{"formula": "a bilayer of GaSe-type Ga2SSe (S-Ga-Ga-Se from the bottom) on SnS2 in AbC BaaB stacking", "case": "sites lettered from the bottom, anions in capitals, strained to a common lattice", "xc": "LDA", "remark": "not checked against measurements", "valence-band maximum (VBM) vs. vacuum above the slab [eV]": -5.970, "energy of the conduction band bottom with the top-side vacuum level set to zero [eV]": -5.228}
{"formula": "pair of parallel-oriented WSi₂N₄ septuple layers stacked AbBcBbA BcCaCcB from bottom to top", "case": "at -4% biaxial strain, sites lettered from the bottom, anions in capitals", "xc": "optB86b-vdW", "remark": "not checked against measurements", "valence-band maximum (VBM) vs. vacuum above the slab [eV]": -5.712, "energy of the conduction band bottom with the top-side vacuum level set to zero [eV]": -3.195}
{"formula": "an SnS-type monolayer of SnSiS2 (Si and S above, Sn and S below)", "case": "relaxed from a polar start", "xc": "PBEsol", "remark": "not checked against measurements; another form is lower than the polar one", "valence-band maximum (VBM) vs. vacuum above the slab [eV]": -5.347, "energy of the conduction band bottom with the top-side vacuum level set to zero [eV]": -4.611}
{"formula": "a bilayer of GaSe-type Ga2SeTe (Se-Ga-Ga-Te from the bottom) on ZrSe2 in AbC AbbA stacking", "case": "sites lettered from the bottom, anions in capitals, strained to a common lattice", "xc": "optB86b-vdW", "remark": "not checked against measurements; rough, as the gap is nearly or fully closed", "valence-band maximum (VBM) vs. vacuum above the slab [eV]": -4.901, "energy of the conduction band bottom with the top-side vacuum level set to zero [eV]": -4.861}
{"formula": "vertically stacked bilayer of ZrSSe over ZrS₂ (ZrSSe ordered S-Zr-Se from below) in AbC AbC stacking", "case": "sites lettered from the bottom, anions in capitals, strained to a common lattice", "xc": "r2SCAN+rVV10", "remark": "not checked against measurements", "VB edge position at Γ relative to E_vac on the upper side [eV]": -6.199, "contribution of layer 1 from the bottom to the valence band maximum [%]": 0.00, "contribution of layer 2 from the bottom to the valence band maximum [%]": 100, "conduction band minimum at M relative to the top vacuum level [eV]": -5.320, "layer-resolved CBM weight (layer 1, numbered bottom to top) [%]": 78, "layer-resolved CBM weight (layer 2, numbered bottom to top) [%]": 22}
{"formula": "SnS-structured monolayer SnSiSSe with Si and S uppermost and Sn and Se lowermost", "case": "relaxed from a polar start", "xc": "PBEsol with spin-orbit coupling", "remark": "not checked against measurements; another form is lower than the polar one", "VB edge position at Γ relative to E_vac on the upper side [eV]": -5.392, "vacuum-aligned CBM at Y (top-side vacuum reference) [eV]": -4.820}
{"formula": "monolayer SnSSe on monolayer HfSe₂, Se-Sn-S from the bottom, in AbC BcA stacking", "case": "sites lettered from the bottom, anions in capitals, strained to a common lattice", "xc": "HSE06 on r2SCAN+rVV10 geometries", "remark": "not checked against measurements", "VB edge position at Γ relative to E_vac on the upper side [eV]": -6.450, "contribution of layer 1 from the bottom to the valence band maximum [%]": 99, "contribution of layer 2 from the bottom to the valence band maximum [%]": 1, "conduction band minimum at M relative to the top vacuum level [eV]": -5.327, "layer-resolved CBM weight (layer 1, numbered bottom to top) [%]": 53, "layer-resolved CBM weight (layer 2, numbered bottom to top) [%]": 47}
{"formula": "bilayer van der Waals heterostructure of CdCl₂ on SnSe₂ with parallel AbC BcA stacking", "case": "sites lettered from the bottom, anions in capitals, strained to a common lattice", "xc": "r2SCAN+rVV10", "remark": "not checked against measurements", "VBM energy at 0.25 of the Γ→M path referenced to the vacuum level above [eV]": -6.287, "contribution of layer 1 from the bottom to the valence band maximum [%]": 100, "contribution of layer 2 from the bottom to the valence band maximum [%]": 0.00, "conduction band minimum at M relative to the top vacuum level [eV]": -5.202, "layer-resolved CBM weight (layer 1, numbered bottom to top) [%]": 99, "layer-resolved CBM weight (layer 2, numbered bottom to top) [%]": 1}
{"formula": "bilayer of α-In2Se3-type In2Te3 (fourfold side down) on α-In2Se3-type In2Te3 (fourfold side up) in AcBbA CbBaC stacking", "case": "sites lettered from the bottom, anions in capitals", "xc": "HSE06 on r2SCAN+rVV10 geometries", "remark": "not checked against measurements", "VBM energy at 0.29 of the Γ→M path referenced to the vacuum level above [eV]": -5.964, "contribution of layer 1 from the bottom to the valence band maximum [%]": 50, "contribution of layer 2 from the bottom to the valence band maximum [%]": 50, "zone-center conduction-band minimum (CBM) measured from the upper-surface vacuum level [eV]": -4.911, "layer-resolved CBM weight (layer 1, numbered bottom to top) [%]": 50, "layer-resolved CBM weight (layer 2, numbered bottom to top) [%]": 50}
{"formula": "bilayer of α-In2Se3-type Al2Te3 (fourfold side down) in AbBcA BaAcB stacking", "case": "sites lettered from the bottom, anions in capitals", "xc": "rev-vdW-DF2 with spin-orbit coupling", "remark": "not checked against measurements; rough, as the gap is nearly or fully closed", "VB edge position at Γ relative to E_vac on the upper side [eV]": -5.642, "contribution of layer 1 from the bottom to the valence band maximum [%]": 0.00, "contribution of layer 2 from the bottom to the valence band maximum [%]": 100, "conduction band edge position Ec relative to the upper vacuum level, at 0.91 of the way from the zone center to M [eV]": -5.627, "layer-resolved CBM weight (layer 1, numbered bottom to top) [%]": 96, "layer-resolved CBM weight (layer 2, numbered bottom to top) [%]": 4}
{"formula": "a bilayer of WSiGeN4 (N-Ge-N-W-N-Si-N from the bottom) on WSi2N4 in AbBcBbA BcCaCcB stacking", "case": "sites lettered from the bottom, anions in capitals, strained to a common lattice", "xc": "rev-vdW-DF2 with spin-orbit coupling", "remark": "not checked against measurements", "VB edge position at Γ relative to E_vac on the upper side [eV]": -4.606, "contribution of layer 1 from the bottom to the valence band maximum [%]": 98, "contribution of layer 2 from the bottom to the valence band maximum [%]": 2, "vacuum-aligned CBM at K (top-side vacuum reference) [eV]": -3.452, "layer-resolved CBM weight (layer 1, numbered bottom to top) [%]": 0.00, "layer-resolved CBM weight (layer 2, numbered bottom to top) [%]": 100}
{"formula": "bilayer of GaSe-type GaInS2 (S-Ga-In-S from the bottom) on SnSe2 in AbC AccA stacking", "case": "sites lettered from the bottom, anions in capitals, strained to a common lattice", "xc": "rev-vdW-DF2 with spin-orbit coupling", "remark": "not checked against measurements", "VB edge position at Γ relative to E_vac on the upper side [eV]": -6.188, "contribution of layer 1 from the bottom to the valence band maximum [%]": 100, "contribution of layer 2 from the bottom to the valence band maximum [%]": 0.00, "conduction band minimum at M relative to the top vacuum level [eV]": -5.617, "layer-resolved CBM weight (layer 1, numbered bottom to top) [%]": 96, "layer-resolved CBM weight (layer 2, numbered bottom to top) [%]": 4}
{"formula": "2D heterojunction of monolayer ZrSe₂ and polar α-In₂Se₃-structured monolayer Al₂Se₃", "case": "1×1 on 1×1 cells, the polar layer strained to fit, the polar layer's dipole towards ZrSe2, which lies on its fourfold side", "xc": "r2SCAN+rVV10", "remark": "not checked against measurements; rough, as the gap is nearly or fully closed", "VBM energy at 0.25 of the Γ→M path referenced to the vacuum level above [eV]": -5.189, "contribution of layer 1 from the bottom to the valence band maximum [%]": 100, "contribution of layer 2 from the bottom to the valence band maximum [%]": 0.00, "conduction band minimum at M relative to the top vacuum level [eV]": -5.177, "layer-resolved CBM weight (layer 1, numbered bottom to top) [%]": 1, "layer-resolved CBM weight (layer 2, numbered bottom to top) [%]": 99}
{"formula": "bilayer of boron phosphide on MoSSe (S-Mo-Se from the bottom) in AbA Bc stacking", "case": "sites lettered from the bottom, anions in capitals, strained to a common lattice", "xc": "HSE06 on r2SCAN+rVV10 geometries", "remark": "not checked against measurements", "VBM at K relative to the vacuum level above [eV]": -5.493, "contribution of layer 1 from the bottom to the valence band maximum [%]": 2, "contribution of layer 2 from the bottom to the valence band maximum [%]": 98, "vacuum-aligned CBM at K (top-side vacuum reference) [eV]": -4.175, "layer-resolved CBM weight (layer 1, numbered bottom to top) [%]": 8, "layer-resolved CBM weight (layer 2, numbered bottom to top) [%]": 92}
{"formula": "bilayer of MoSiGeN4 (N-Si-N-Mo-N-Ge-N from the bottom) on MoSi2N4 in AbBcBbA CbBaBbC stacking", "case": "sites lettered from the bottom, anions in capitals, strained to a common lattice", "xc": "HSE06 on r2SCAN+rVV10 geometries", "remark": "not checked against measurements", "VB edge position at Γ relative to E_vac on the upper side [eV]": -6.307, "contribution of layer 1 from the bottom to the valence band maximum [%]": 20, "contribution of layer 2 from the bottom to the valence band maximum [%]": 80, "vacuum-aligned CBM at K (top-side vacuum reference) [eV]": -4.212, "layer-resolved CBM weight (layer 1, numbered bottom to top) [%]": 0.00, "layer-resolved CBM weight (layer 2, numbered bottom to top) [%]": 100}
{"formula": "an antiparallel bilayer of GeI2 in AbC AcB stacking", "case": "sites lettered from the bottom, anions in capitals", "xc": "LDA", "remark": "not checked against measurements", "valence-band maximum (VBM) vs. vacuum above the slab [eV]": -5.763, "energy of the conduction band bottom with the top-side vacuum level set to zero [eV]": -3.876}
{"formula": "AbC BaC-stacked SnSSe on PtSe₂, with SnSSe ordered Se-Sn-S from the bottom", "case": "sites lettered from the bottom, anions in capitals, strained to a common lattice", "xc": "rev-vdW-DF2", "remark": "not checked against measurements", "valence-band maximum (VBM) vs. vacuum above the slab [eV]": -6.098, "energy of the conduction band bottom with the top-side vacuum level set to zero [eV]": -5.608}
{"formula": "bilayer of WSiGeN4 (N-Ge-N-W-N-Si-N from the bottom) on MoSi2N4 in AbBcBbA CaAbAaC stacking", "case": "sites lettered from the bottom, anions in capitals, strained to a common lattice", "xc": "LDA", "remark": "not checked against measurements", "valence-band maximum (VBM) vs. vacuum above the slab [eV]": -4.993, "energy of the conduction band bottom with the top-side vacuum level set to zero [eV]": -3.480}
{"formula": "heterobilayer of antiparallel GaSe-type InS stacked on SnSe₂ in the AbC AccA configuration", "case": "sites lettered from the bottom, anions in capitals, strained to a common lattice", "xc": "optB86b-vdW", "remark": "not checked against measurements", "valence-band maximum (VBM) vs. vacuum above the slab [eV]": -6.153, "energy of the conduction band bottom with the top-side vacuum level set to zero [eV]": -5.414}
{"formula": "single-layer AlGaS₂Se with the α-In₂Se₃ structure, layer sequence S–Al–Se–Ga–S from the bottom", "case": "the polar form is the one with its fourfold metal below, in the reversed form with its fourfold metal above, on the polar form's lattice", "xc": "PBEsol with spin-orbit coupling", "remark": "not checked against measurements", "VB edge position at Γ relative to E_vac on the upper side [eV]": -4.836, "zone-center conduction-band minimum (CBM) measured from the upper-surface vacuum level [eV]": -3.727}
{"formula": "6-layer MoS₂ in AbA BcB AbA CaC BcB CaC stacking", "case": "sites lettered from the bottom, anions in capitals", "xc": "rev-vdW-DF2 with spin-orbit coupling", "remark": "not checked against measurements", "VB edge position at Γ relative to E_vac on the upper side [eV]": -5.444, "contribution of layer 1 from the bottom to the valence band maximum [%]": 10, "contribution of layer 2 from the bottom to the valence band maximum [%]": 42, "contribution of layer 3 from the bottom to the valence band maximum [%]": 34, "contribution of layer 4 from the bottom to the valence band maximum [%]": 11, "contribution of layer 5 from the bottom to the valence band maximum [%]": 2}
{"formula": "vertically stacked bilayer of ZrSSe over ZrSe₂ (ZrSSe ordered Se-Zr-S from below) in AbC AbC stacking", "case": "sites lettered from the bottom, anions in capitals, strained to a common lattice", "xc": "r2SCAN+rVV10", "remark": "not checked against measurements", "VB edge position at Γ relative to E_vac on the upper side [eV]": -5.853, "contribution of layer 1 from the bottom to the valence band maximum [%]": 99, "contribution of layer 2 from the bottom to the valence band maximum [%]": 1, "conduction band minimum at M relative to the top vacuum level [eV]": -5.147, "layer-resolved CBM weight (layer 1, numbered bottom to top) [%]": 56, "layer-resolved CBM weight (layer 2, numbered bottom to top) [%]": 44}
{"formula": "parallel bilayer of CdI₂-type ZnBr₂ on SnS₂ in AbC AbC stacking", "case": "sites lettered from the bottom, anions in capitals, strained to a common lattice", "xc": "r2SCAN+rVV10", "remark": "not checked against measurements", "VBM energy at 0.32 of the Γ→M path referenced to the vacuum level above [eV]": -7.073, "contribution of layer 1 from the bottom to the valence band maximum [%]": 96, "contribution of layer 2 from the bottom to the valence band maximum [%]": 4, "conduction band minimum at M relative to the top vacuum level [eV]": -5.097, "layer-resolved CBM weight (layer 1, numbered bottom to top) [%]": 98, "layer-resolved CBM weight (layer 2, numbered bottom to top) [%]": 2}
{"formula": "AA-stacked bilayer 1T-CdCl₂", "case": "sites lettered from the bottom, anions in capitals", "xc": "r2SCAN+rVV10", "remark": "not checked against measurements", "VB edge position at Γ relative to E_vac on the upper side [eV]": -8.325, "contribution of layer 1 from the bottom to the valence band maximum [%]": 50, "contribution of layer 2 from the bottom to the valence band maximum [%]": 50, "zone-center conduction-band minimum (CBM) measured from the upper-surface vacuum level [eV]": -3.880, "layer-resolved CBM weight (layer 1, numbered bottom to top) [%]": 50, "layer-resolved CBM weight (layer 2, numbered bottom to top) [%]": 50}
{"formula": "monolayer ZrSSe on monolayer SnSe₂, Se-Zr-S from the bottom, in AbC BcA stacking", "case": "sites lettered from the bottom, anions in capitals, strained to a common lattice", "xc": "optB86b-vdW", "remark": "not checked against measurements", "valence-band maximum (VBM) vs. vacuum above the slab [eV]": -5.829, "energy of the conduction band bottom with the top-side vacuum level set to zero [eV]": -5.322}
{"formula": "AbC BaC-stacked HfSSe on ZrS₂, with HfSSe ordered S-Hf-Se from the bottom", "case": "sites lettered from the bottom, anions in capitals, strained to a common lattice", "xc": "optB86b-vdW", "remark": "not checked against measurements", "valence-band maximum (VBM) vs. vacuum above the slab [eV]": -5.853, "energy of the conduction band bottom with the top-side vacuum level set to zero [eV]": -5.462}
{"formula": "a parallel bilayer of GaSe-type AlS on PtS2 in AbC BccB stacking", "case": "sites lettered from the bottom, anions in capitals, strained to a common lattice", "xc": "rev-vdW-DF2", "remark": "not checked against measurements", "valence-band maximum (VBM) vs. vacuum above the slab [eV]": -6.128, "energy of the conduction band bottom with the top-side vacuum level set to zero [eV]": -4.653}
{"formula": "AbC AcB structure of the antiparallel (AP) bilayer with MgBr₂ above SnSe₂", "case": "sites lettered from the bottom, anions in capitals, strained to a common lattice", "xc": "LDA", "remark": "not checked against measurements", "valence-band maximum (VBM) vs. vacuum above the slab [eV]": -5.932, "energy of the conduction band bottom with the top-side vacuum level set to zero [eV]": -5.227}
{"formula": "6-layer WS₂ slab in AbA CaC AbA BcB CaC AbA registry", "case": "sites lettered from the bottom, anions in capitals", "xc": "r2SCAN+rVV10", "remark": "not checked against measurements", "VB edge position at Γ relative to E_vac on the upper side [eV]": -5.408, "contribution of layer 1 from the bottom to the valence band maximum [%]": 0.00, "contribution of layer 2 from the bottom to the valence band maximum [%]": 2, "contribution of layer 3 from the bottom to the valence band maximum [%]": 12, "contribution of layer 4 from the bottom to the valence band maximum [%]": 31, "contribution of layer 5 from the bottom to the valence band maximum [%]": 40}
{"formula": "bilayer MoSSe with the S–S interface (Se–Mo–S/S–Mo–Se) and AbA BcB stacking", "case": "under a vertical pressure of 2 GPa, sites lettered from the bottom, anions in capitals", "xc": "rev-vdW-DF2", "remark": "not checked against measurements", "valence-band maximum (VBM) vs. vacuum above the slab [eV]": -4.721, "energy of the conduction band bottom with the top-side vacuum level set to zero [eV]": -3.987}
{"formula": "monolayer of NbOI₂-structured NbOFCl with its F above and its Cl below", "case": "relaxed from a polar start", "xc": "LDA", "remark": "not checked against measurements; it has no polar well", "valence-band maximum (VBM) vs. vacuum above the slab [eV]": -6.588, "energy of the conduction band bottom with the top-side vacuum level set to zero [eV]": -6.329}
{"formula": "bilayer GaSe-type Ga₂SeTe, AbbA CbbC stacking, top layer flipped relative to the bottom one so that Te faces Te, top layer Te-Ga-Ga-Se from the bottom", "case": "sites lettered from the bottom, anions in capitals", "xc": "rev-vdW-DF2", "remark": "not checked against measurements", "valence-band maximum (VBM) vs. vacuum above the slab [eV]": -5.583, "energy of the conduction band bottom with the top-side vacuum level set to zero [eV]": -4.627}